compound; symmetry; system; theory; remark; result
Pb3 S8 Sn3 Zn2; Cm, #8; on the lattice of Pb3Cd2Sn3S8; GGA-PBEsol; -; hole effective mass (harmonic mean over directions) 0.410 m₀
LiTiIrSn; F-43m; -; r²SCAN; -; "hole effective mass (harmonic mean over directions) 0.774 m₀; arithmetic mean of the Voigt and Reuss shear moduli 73.92 GPa; E_Hill 191.5 GPa; elastic stiffness c11 218.7 GPa; elastic stiffness c12 124.9 GPa"
AgH₄C₂N₃Te₂; P2₁/c, #14; -; r2SCAN+D3(BJ); -; "hole effective mass (harmonic mean over directions) 1.208 m₀; arithmetic mean of the Voigt and Reuss shear moduli 7.24 GPa; E_Hill 18.85 GPa; νH 0.301"
Ag1 Au1 Ge1 O2; C2/c, #15; on the lattice of AgAuSnO2; WC; -; hole effective mass (harmonic mean over directions) 0.648 m₀
Ba2 O5 Sc2; C2/m, #12; on the lattice of Sr2Sc2O5; GGA-PBEsol; doubtful; hole effective mass (harmonic mean over directions) 1.446 m₀
Al1 La1 O4 Sr1; I4mm, #107; -; WC; doubtful; hole effective mass (harmonic mean over directions) 1.727 m₀
Ag1 Al2 Cu1 S4; I4̄2m, #121; +0.5% biaxial strain in the (001) plane; SCAN; -; hole effective mass (harmonic mean over directions) 0.739 m₀
Li1 Nb1 O6 W1; P4̄2₁m, #113; -; LDA; -; hole effective mass (harmonic mean over directions) 2.558 m₀
ordered W₀.₅Mo₀.₅Se₀.₂₅Te₁.₇₅; P3m1, #156; +2% uniaxial strain along [1-100], other dimensions held; LDA; doubtful: the gap is so narrow that the bands may be inverted; hole effective mass (harmonic mean over directions) 1.365 m₀
CaZn2O3; Immm; on the lattice of SrZn2O3; MGGAC; doubtful; hole effective mass (harmonic mean over directions) 1.179 m₀
C10 F8; P2₁/c, #14; -; r2SCAN+D3(BJ); -; hole effective mass (harmonic mean over directions) 8.572 m₀
BAlN2; Pca21; -3% biaxial strain in the (001) plane; GGA-PBEsol; -; "hole effective mass (harmonic mean over directions) 0.730 m₀; E_strained − E_unstrained 29.23 meV/atom; average in-plane stress (tensile positive) -20.70 GPa"
Ga2 Mg2 S2 Se3; P3̄m1, #164; -; r2SCAN+D3(BJ); -; "hole effective mass (harmonic mean over directions) 0.566 m₀; arithmetic mean of the Voigt and Reuss shear moduli 22.51 GPa; E_Hill 56.43 GPa; elastic stiffness c11 104.4 GPa; elastic stiffness c12 40.15 GPa"
HfTeSe4; P2/m; -; r2SCAN+rVV10; doubtful; hole effective mass (harmonic mean over directions) 0.283 m₀
C₁₄H₁₂O₈S₄; P1̄, #2; -0.5% uniaxial strain along [001]; rVV10; doubtful: the cell isn't fully relaxed; "hole effective mass (harmonic mean over directions) 2.127 m₀; E_strained − E_unstrained 0.054 meV/atom; uniaxial normal stress (compression negative) -0.070 GPa"
ordered RbZn₀.₅Hg₀.₅F₃; Fm3̄m, #225; -; GGA-PBEsol; doubtful; hole effective mass (harmonic mean over directions) 0.926 m₀
Br2 Fe1 I2 Li1; C2, #5; -1.5% biaxial strain in the (001) plane; GGA-PBEsol; doubtful; hole effective mass (harmonic mean over directions) 1.344 m₀
ZnSnO3; R32; -; r²SCAN; -; hole effective mass (harmonic mean over directions) 1.654 m₀
Cl1 Rh1 Te1; C2/m, #12; +3.6% shear strain between [001] and [010]; rev-vdW-DF2; -; "hole effective mass (harmonic mean over directions) 1.021 m₀; E_strained − E_unstrained 2.848 meV/atom; shear stress τ 1.101 GPa"
Ga2SeS; P21/m; -; rev-vdW-DF2; -; "hole effective mass (harmonic mean over directions) 0.284 m₀; arithmetic mean of the Voigt and Reuss shear moduli 18.77 GPa; E_Hill 46.88 GPa; νH 0.248"
ordered Ba₀.₅Sr₀.₅Se₀.₇₅Te₀.₂₅; Pmmm, #47; +2% biaxial strain in the (001) plane; GGA-PBEsol; -; "hole effective mass (harmonic mean over directions) 0.408 m₀; E_strained − E_unstrained 5.789 meV/atom; average in-plane stress (tensile positive) 1.438 GPa"
C9H8BrNO2; P-1; -; r2SCAN+D4; -; hole effective mass (harmonic mean over directions) 1.814 m₀
Na3 O4 Ta1; I4̄2m, #121; -; r²SCAN; doubtful; hole effective mass (harmonic mean over directions) 6.670 m₀
Ag1 Bi1 Te2; R3m, #160; -; GGA-PBEsol; -; hole effective mass (harmonic mean over directions) 0.214 m₀
ordered In₀.₅Al₀.₅N; P3m1, #156; -; SCAN; -; hole effective mass (harmonic mean over directions) 0.492 m₀
Mg2CdHgSeTe3; Pm; -; EV93; -; hole effective mass (harmonic mean over directions) 0.422 m₀
CsLi2Br3; P-4m2; -; r2SCAN+SOC; -; hole effective mass (harmonic mean over directions) 1.346 m₀
C6H4F4Br2N2; P-1; -; rVV10; doubtful; hole effective mass (harmonic mean over directions) 1.654 m₀
C₂H₁₀N₂OS₃W; P2₁/c, #14; -; OFR2; doubtful; hole effective mass (harmonic mean over directions) 3.557 m₀
ordered RbTe₀.₇₅Se₀.₂₅; Pm, #6; +1.5% biaxial strain in the (001) plane; r²SCAN; -; "hole effective mass (harmonic mean over directions) 0.697 m₀; E_strained − E_unstrained 1.294 meV/atom; average in-plane stress (tensile positive) 0.356 GPa"
C2 Cu1 K2 O6; Fdd2, #43; at 3 GPa; r2SCAN+D3(BJ); doubtful: the result may have an error that comes from the set-up or the analysis; hole effective mass (harmonic mean over directions) 4.415 m₀
S1 Sc2 Se2; R3m, #160; -; rev-vdW-DF2; -; "hole effective mass (harmonic mean over directions) 0.509 m₀; arithmetic mean of the Voigt and Reuss shear moduli 21.68 GPa; E_Hill 54.42 GPa; elastic stiffness c11 105.7 GPa; elastic stiffness c12 26.99 GPa"